{"formula": "1T-PtSe2", "sg": "P-3m1", "case": "neutral Pt interstitial, 27-atom cell, Se-rich", "xc": "OFR2", "remark": "doubtful: it includes the strain energy of another functional's geometry", "formation energy [eV]": 3.07}
{"formula": "Ni6AuZn5", "sg": "P2/m", "case": "neutral Zn monovacancy (VZn) (next to 8 Ni and 4 Zn), 24 atoms per supercell, pure elements as reference", "xc": "HSE06", "remark": "doubtful: it includes the strain energy of another functional's geometry", "formation energy [eV]": 2.35}